Calculated properties

- BrClCoH4O2 (Cm, #8), antiferromagnetic order between adjacent (010) planes: AM05 computed band gap 0.21 eV